Task: estimate the DFT-HSE06 result for MnN (I4/mmm, #139) (-1% equibiaxial strain in (100)).
Answer: calculated band gap 0.00 eV

Q: What does DFT-PBEsol give for Zr₂TiPd₂Si₃ (Cmc2₁, #36)?
A: The calculated band gap is 0.00 eV.

Q: What does PBE0 give for Ba₃Mg₂Cu₂As₄ (P3̄m1, #164)?
A: The calculated band gap is 1.52 eV.

Task: estimate the TPSSh result for LiNbO3-type ZnGeO₃ (R3c, #161) (at 1.5 GPa).
Answer: calculated band gap 3.03 eV